Computed values

* CH2C(O)CHC(CH)O adsorbed on Ru(0001): RPBE//rev-vdW-DF2 (remark: the same calculation in rev-vdW-DF2 missed its lab check) energy of formation from CH4(g), H2O(g) and H2(g) 7.39 eV